Computed values

| Compound | Symmetry | Method | Result |
|---|---|---|---|
| ZnSe2O5 | Pbcn | r2SCAN | mean on-site interatomic force constant (IFC) for Zn 120 N/m; mean on-site interatomic force constant (IFC) for Se 502 N/m; mean on-site interatomic force constant (IFC) for O 220 N/m |
| scheelite-type NaIO4 | I41/a | r2SCAN | mean on-site interatomic force constant (IFC) for Na 30 N/m; mean on-site interatomic force constant (IFC) for I 958 N/m; mean on-site interatomic force constant (IFC) for O 237 N/m |
| 4Ha-niobium(IV) selenide | - | r2SCAN+rVV10 | mean on-site interatomic force constant (IFC) for Nb 197 N/m; mean on-site interatomic force constant (IFC) for Se 142 N/m |
| orthorhombic HfVP | Pnma, no. 62 | r2SCAN | mean on-site interatomic force constant (IFC) for Hf 218 N/m; mean on-site interatomic force constant (IFC) for V 226 N/m; mean on-site interatomic force constant (IFC) for P 224 N/m |
| rhombohedral yttrium(III) oxide | R-3c, no. 167 | r2SCAN | mean on-site interatomic force constant (IFC) for Y 241 N/m; mean on-site interatomic force constant (IFC) for O 156 N/m |
| monoclinic K2Mn3Cl8 | C2/m, no. 12 | r2SCAN+U+rVV10 | mean on-site interatomic force constant (IFC) for K 37 N/m; mean on-site interatomic force constant (IFC) for Mn 88 N/m; mean on-site interatomic force constant (IFC) for Cl 61 N/m |
| FeSi-type RuSi | P213 | r2SCAN | mean on-site interatomic force constant (IFC) for Ru 305 N/m; mean on-site interatomic force constant (IFC) for Si 195 N/m |
| CsUO3Cl | P21/m | r2SCAN | mean on-site interatomic force constant (IFC) for Cs 31 N/m; mean on-site interatomic force constant (IFC) for U 683 N/m; mean on-site interatomic force constant (IFC) for O 204 N/m; mean on-site interatomic force constant (IFC) for Cl 43 N/m |